Calculated properties

Q: What does HSE06 on r2SCAN+rVV10 geometries give for a slab model of the orthorhombic Pca21 ZrO2 (010) surface (free-standing, 6 cation layers) (polar axis along c, 2 NH3 adsorbed on each surface per 27 Å² cell) (remark: this method missed its lab check; sensitive to the arrangement of H; the k-mesh can miss a band edge)?
A: The ionisation energy (from the bulk band edge, mean of both faces) is 6.04 eV.

Task: estimate the HSE06 on r2SCAN+rVV10 geometries result for a free-standing (001) film of 6 cation layers cut from polar orthorhombic (Pca21) Hf0.5Zr0.5O2 (polar axis c, Hf and Zr in alternate planes, 1×2 cell, with 1 × (OH⁻ added on the positive face and H⁺ added on the negative face) per 53 Å² cell) (remark: this method missed its lab check; sensitive to the arrangement of H; the k-mesh can miss a band edge).
Answer: ionisation energy (from the bulk band edge, polarization's positive face) 8.85 eV and ionisation energy (from the bulk band edge, polarization's negative face) 7.75 eV

Q: What does r2SCAN+rVV10 give for a free-standing (101) film of 8 cation layers cut from polar orthorhombic (Pca21) HfO2 (polar axis c, in-plane lattice relaxed, with areas as cut, with 1 × (OH⁻ added on the positive face and H⁺ added on the negative face) per 36 Å² cell) (remark: not checked against measurements; sensitive to the arrangement of H; the k-mesh can miss a band edge)?
A: The ionisation energy (polarization's positive face) is 6.23 eV, the ionisation energy (polarization's negative face) is 6.22 eV, the electron affinity (polarization's positive face) is 1.70 eV, the electron affinity (polarization's negative face) is 1.69 eV and the calculated band gap (counting any surface states) is 4.5 eV.